Simulation summary

Within DFT-r2SCAN, NdOsSi3 [No. 107] (remark: 4f moments left out) is found to have a net magnetic moment μ of 0.00 μB per atom. YbPt [No. 221] was studied in r²SCAN+rVV10, where its net magnetic moment μ equals 0.19 μB per atom.